DFT results

* Ge5Si2 in Cm, neutral Ge vacancy (site 7 of 10), 42-atom cell, Ge-rich: SevenNet-l3i5 (machine-learned potential) defect formation energy 1.62 eV